First-principles data

[r2SCAN+rVV10] Zr(10-10) deposited on Ni3Sn4(100) (remark: the work of separation and contact potential missed their lab checks): separation work = 3.66 J/m², ΔΦ (Zr relative to Ni3Sn4) = -0.52 eV